Calculations on one impact of a neutral 25 eV Xe atom on p(2×2)-reconstructed Si(100) (initially bare, buckled dimers) after an uptake of 13.5 F atoms nm⁻² (incident along the normal, aimed at a point 0.1 Å from the highest Si atom, on a line that passes 1.30 Å from F 0.8 Å above the top and 1.50 Å from F 0.6 Å above the top, slab at 0 K, depths below the host's highest atom, negative above it) with r²SCAN molecular dynamics (remark: one trajectory, not a mean) yield an E_kin of the slab at 1.3 fs of 0.00 eV, an E_kin of the slab at 11.6 fs of 0.00 eV, an E_kin of the slab at 22.4 fs of 0.07 eV, an E_kin of the slab at 33.8 fs of 1.45 eV, an E_kin of the slab at 44.3 fs of 5.96 eV and an E_kin of the slab at 49.6 fs of 8.66 eV. Calculations on a Cl atom (bonded to Mo) of intact adsorbed MoO2Cl2 on clean bixbyite In2O3(111) surface (coverage 0.56 per nm²) with r²SCAN+rVV10 (remark: at best metastable, as a reacted form is lower) yield a chlorine–molybdenum bond length of 2.29 Å and a Δz above the uppermost heavy atom of the adsorbate-free surface of 3.7 Å. With r²SCAN on HSE06 geometries, we obtain for a pair made of a substitutional Be atom and a substitutional Al atom (Be_{C}–Al_{C}) in diamond (carbon) (charge 0, spin 1/2, about Cs symmetry, nucleus: C with 4 C at 1.50 to 1.55 Å, 1.5 Å from the atom with the most spin) (remark: in a test radical the isotropic part was over 25% off the all-electron value) an isotropic ¹³C hyperfine coupling constant of -11.4 MHz and a b(¹³C) (where A∥ = a + 2b) of 1.43 MHz. With PBE0-D3(BJ)//ωB97X-D3(BJ), we obtain for the gas-phase dissociation GaMe3(py) → GaMe3 + pyridine (py: pyridine) (remark: not checked against measurements) an energy required to break the bond at T = 0 K of 0.76 eV. Calculations on HCOOH(ads) → HCOO(ads) + H(ads) on Ru(10-15) with 2.2 nm⁻² of preadsorbed trimethylenemethane (1.35 nm² cell, tmm: trimethylenemethane) with rev-vdW-DF2 (remark: this method missed its lab check on clean surfaces' barriers; the layer has a lower arrangement that the search missed; the barrier may be too high, as the path starts above the reactants' lowest state; counts from the reactant's rearranged layer; the top may be too high, as its layer is in a higher form than the reactant's; the search may have missed a lower arrangement of the layer) yield a coverage-induced shift of the transition-state energy from its clean-surface value, both relative to the gas phase of 0.26 eV. With LAK on r²SCAN+rVV10 geometries, we obtain for P3̅m1 HfS2 with V at 6.2×10²⁰ cm⁻³ on 4.17% of Hf sites (bulk layered crystal, periodic array of neutral dopants, at the undoped r2SCAN+rVV10 lattice, no spin-orbit coupling) (remark: not checked against measurements) a calculated dopant-induced band-gap change ΔEg between host-derived band edges of -0.020 eV. With PBEsol on r²SCAN+rVV10 geometries, we obtain for a free-standing (100) film of 8 cation layers cut from tetragonal (P42/nmc) Hf0.5Zr0.5O2 (indexed on a 3.6 × 3.6 × 5.2 Å cell, Hf and Zr in alternate planes, with 3 NH3 taken up on each face per 37 Å² cell) (remark: not checked against measurements; some molecules are loosely bound and turn easily; sensitive to the arrangement of H) an absolute vacuum-level difference between the two surfaces of 0.00 eV. Calculations on the gas-phase protonolysis Rh(hfac)(CO)2 + N2H4 → Rh(NH2NH)(CO)2 + Hhfac (Hhfac: hexafluoroacetylacetone (enol), hfac: hexafluoroacetylacetonate) with ωB97X-D3(BJ) yield a length of the first reactant's rhodium–oxygen bond undergoing reaction of 2.05 Å, a MBO of the reacting Rh–O bond in reactant 1 of 0.74, a Hirshfeld charge q_Rh in reactant 1 of 0.25 e, a reacting H-N bond distance in reactant 2 of 1.02 Å and a Mayer bond order of the second reactant's reacting hydrogen–nitrogen bond of 0.99. Calculations on Mg on Hf's site next to Y on Hf's site in monoclinic HfO2 (space group P21/c) (charge -1, atom: O with 1 O at 1.50 Å, 1 Mg at 2.08 Å, 1 Hf at 2.21 Å and 1 Y at 2.85 Å, 2.1 Å from the defect) with r2SCAN yield an O Bader charge q (ground state) of -0.75 e and a defect-induced change in the Bader charge on oxygen of 0.54 e. Calculations on Ag incorporated on the In sublattice (Ag_{In}) in InAlP2 (space group P-4m2, tetragonal) with DD-RSH-CAM yield a nearest-neighbor Ag-P distance (charge state +1) of 2.50 Å, an Ag displacement from the ideal lattice site, charge state +1 of 0.03 Å, a nearest-neighbor Ag-P distance (charge state 0) of 2.51 Å, an Ag displacement from the ideal lattice site, charge state 0 of 0.01 Å, a nearest-neighbor Ag-P distance (charge state -1) of 2.50 Å and an Ag displacement from the ideal lattice site, charge state -1 of 0.02 Å. Calculations on indium mononitride (InN) (space group P63mc, hexagonal) (wurtzite structure, in tension along [10-10], other stresses relaxed) with r2SCAN (remark: this method missed its lab check) yield an ideal strength in tension (first peak of the true stress vs. strain curve) of 23.6 GPa and an ideal strength normalized by Young's modulus of 0.149. Calculations on dissolved Ni in MoP (space group P-6m2) (rich limits set by the pure elements or spontaneous vacancies, ignoring other compounds) with r2SCAN (remark: this method missed its lab check; this route is in doubt) yield an equilibrium Ea for P-vacancy-assisted diffusion from the ground-state site, Mo-rich of 3.65 eV and an equilibrium activation energy Q for diffusion via P vacancies in the P-rich limit, measured from its lowest-energy site of 7.51 eV. With rev-vdW-DF2 on r²SCAN+rVV10 geometries, we obtain for one triplet O2 molecule in amorphous Al2O3 (at one cell's bottleneck, centred 1.27 Å from the nearest atom of the undisturbed glass, closest contact O to O 2.14 Å) (remark: not checked against measurements; a learned potential made the glass; bonds of the glass change; the search can miss sites where the gas takes an electron or reacts; for the intact gas, which may also react with the glass; the gas only turns or shifts at the saddle; the gas is partly an ion, which semilocal DFT favours; the barrier is only a lower bound for its path; a lower path may be missing) a permeation activation energy EP (maximum along the most favorable pathway through the glass, measured from the free gas) of 4.70 eV and a diffusion barrier (highest point on the lowest-barrier path through the glass, relative to the lowest-energy site) of 4.13 eV. Calculations on a Zn atom (bonded to 3 O and 1 H; to 4 O without the defect; 1.51 Å from the defect) at an O vacancy holding one H (charge -1; as H on metal; the missing O was bonded to 2 In and 2 Zn; nearest metals Zn at 1.5 Å, In at 1.7 Å, Zn at 2.1 Å, In at 2.5 Å and In at 3.5 Å) in amorphous multicomponent oxide with In, Ga and Zn cations in a mole ratio of 2:1:3 with LAK on r²SCAN geometries (remark: such values missed their lab check; a learned potential made the glass; it may ionize in a larger cell; metals trap two of the electrons, and in HSE06 such forms are almost never as stable as charge +1) yield a zinc-67 quadrupolar coupling C_Q of 25.8 MHz. With RPBE ΔSCF on r²SCAN+rVV10 geometries, we obtain for a Sn atom (in C6H18N3Sn; bonded to 3 N, and to 2 Al of the surface) of reacted Sn(NMe2)4 (split into C6H18N3Sn (on Al) and C2H6N (on Al)) on pristine Al(111) (coverage 0.91 per nm²) (remark: not checked against measurements; other products may be lower) a core-level Sn 3d5/2 binding-energy shift (relative to Sn bonded to 4 N in gaseous Sn(NMe2)4, after adding the adsorbate-free surface's work function) of -2.38 eV. With r2SCAN, we obtain for a pair made of C incorporated on the O sublattice and Al incorporated on the Zr sublattice (C_{O}–Al_{Zr}) in monoclinic zirconium(IV) oxide (charge +2, at a 3-fold site of O, C1 symmetry, local vibrational mode: the highest of 2, mainly a stretch of O-C) a KE(defect C)/KE(mode) of 0.62, a fraction of the mode's kinetic energy on one O atom 1.34 Å from the defect C atom of 0.33 and a fraction of the mode's kinetic energy on one O atom 1.39 Å from the defect C atom of 0.03.